DFT results

| Crystal | Symmetry | System | Method | Remark | Result |
|---|---|---|---|---|---|
| Ga2AlP3 | Pm | - | r2SCAN+D3(BJ)-ATM | - | calculated widest band gap in the vicinity of the Fermi level 1.867 eV; calculated gap between the highest occupied and lowest unoccupied levels 1.867 eV |
| Pt2S3Se | C2/m | - | rev-vdW-DF2 | doubtful | CBM effective mass 0.60 m_e |
| (100) NbLaPO surface | P4/nmm | 10.0 Å thick layer | HISS | doubtful: it includes the strain energy of another functional's geometry | surface energy σ 1.50 J m⁻² |
| RhCaSiN | P4/nmm | - | DFT (PBEsol) | - | formation energy per atom -1.11 eV per atom |
| (010) GaIn2Ba surface | Amm2 | 5.0 Å thick layer | DFT (PBEsol) | - | surface energy σ 0.58 J m⁻² |
| Zn2CdSe3 | - | neutral cadmium vacancy (VCd) in a sheet, 36 atoms per supercell | r2SCAN meta-GGA | doubtful: the result may have an error that comes from the set-up or the analysis | mean outward relaxation of the nearest neighbours around the defect -0.172 Å |
| (010) VZnO3 surface | Cmcm | 10.2 Å thick layer | HSE06 hybrid DFT | - | ionization potential 7.09 eV |
| AlScGaIn3P6 | C2 | - | DFT (PBEsol) | - | CBM effective mass 0.40 m_e |
| GdPdSb | P63mc | (10-10) surface, 11.8 Å film | HSE06 hybrid DFT | - | electron work function 4.40 eV |
| Pt2Ti2SSe7 | P3m1 | neutral platinum vacancy (VPt) (site 2 of 2), 36-atom cell, chemical potentials of the pure elements | PET-OMat-S (machine-learned potential) | doubtful: it includes the strain energy of another functional's geometry | defect formation energy 3.04 eV |
| Li9Sb2As | Immm | - | DFT (PBEsol) | - | B_0 35 GPa |
| Mg2CdZnSe4 | I-42m | (100) surface, 8.9 Å film | r2SCAN meta-GGA | - | surface energy σ 1.16 J m⁻² |
| BaCa3Ir | R-3m | Cs substituting for Ba, 1 in 7 | r2SCAN meta-GGA | - | mean density of states in a window of roughly ±0.4 eV centred on E_F 0.717 states/eV per atom |
| NaCr5Se8 | C2/m | neutral Se interstitial, 28-atom cell, from the pure elements | PET-OMat-S (machine-learned potential) | - | defect formation energy 1.13 eV |
| (010) SrHOBr surface | C2/m | 10.6 Å thick layer | r2SCAN+D3(BJ) | - | surface energy σ 0.55 J m⁻² |
| Ag2Rb4As2SeS7 | P1 | two solute atoms near each other | r2SCAN meta-GGA | - | pair binding energy (negative = bound) -0.012 eV |